Calculations on Mg/Nb co-doped tetragonal Hf₀.₅Zr₀.₅O₂ (P42/nmc) with 6.25% Mg and 12.5% Nb on the cation sites (σ = 0, single SQS configuration, Hf₁₃Zr₁₃Nb₄Mg₂O₆₄) with r2SCAN+rVV10 (remark: the tetragonal cell is distorted, and is tetragonal only on average) yield an effective coordination number of Mg of 5.4, a mean interatomic distance from Mg to its bonded neighbors of 2.094 Å, an effective coordination number of O of 3.1 and a mean interatomic distance from O to its bonded neighbors of 2.109 Å.